crystal	space group	case	theory	remark	result
MgNi2AsO6	R3, rhombohedral	-	hybrid DFT (HSE06)	doubtful: the cell's symmetry or starting geometry may have kept it from a lower structure	DOS within ~0.4 eV of EF 0.176 states/eV per atom; electron spin polarization in an energy window around EF 100 %; largest on-site spin moment 1.628 μ_B
Sc3Co2Zn3	P-62m, hexagonal	neutral Zn-on-Sc antisite defect (Zn(Sc)), 24-atom supercell	hybrid DFT (HSE06)	-	DOS within ~0.4 eV of EF 0.567 states/eV per atom
HfMn4In	F-43m, cubic	Zr-for-Hf substitution (Zr(Hf)), 1-in-4 replacement	hybrid DFT (HSE06)	-	DOS within ~0.4 eV of EF 0.457 states/eV per atom; electron spin polarization in an energy window around EF -40.96 %; total magnetization of the cell 58.8 μ_B; largest on-site spin moment 4.139 μ_B
Zr2Sn	Pnma, orthorhombic	neutral Zr interstitial (Zr(i)), 24-atom supercell	WC	-	DOS within ~0.4 eV of EF 0.847 states/eV per atom
HfTi4Se8Te2	P-3m1	Zr substituting for Ti (site 1 of 2), 1 in 12	rVV10	-	DOS within ~0.4 eV of EF 0.466 states/eV per atom
NbMoS2Se2	P-6m2, hexagonal	neutral Mo vacancy defect (Vac(Mo)), 24-atom supercell	r²SCAN+D3(BJ)	-	DOS within ~0.4 eV of EF 0.661 states/eV per atom
Nb2CrIr9	P4/mmm, tetragonal	neutral Ir vacancy defect (Vac(Ir)) (site 3 of 4), 48-atom supercell	DFT-PBEsol	-	DOS within ~0.4 eV of EF 0.654 states/eV per atom; electron spin polarization in an energy window around EF 23.26 %; total magnetization of the cell 3.91 μ_B; largest on-site spin moment 1.443 μ_B
Y6PtTe3S2	C2/m, monoclinic	-	mBEEF	-	DOS within ~0.4 eV of EF 0.413 states/eV per atom
Nb10Si7	P-31m, trigonal	Zn-for-Si substitution (Zn(Si)) (6-fold site), 1-in-14 replacement	hybrid DFT (HSE06)	-	DOS within ~0.4 eV of EF 0.382 states/eV per atom
C40 TaSi2	P6422	Au substituting for Ta, 5.56% Au	DFT-PBEsol	-	DOS within ~0.4 eV of EF 0.310 states/eV per atom
HfTi5C3	C2/m, monoclinic	neutral Ti vacancy defect (Vac(Ti)) (site 3 of 4), 36-atom supercell	HISS	-	DOS within ~0.4 eV of EF 0.415 states/eV per atom
Sc2Ti2Sn2O	I4/mmm	-	r²SCAN+D3(BJ)-ATM	-	DOS within ~0.4 eV of EF 0.827 states/eV per atom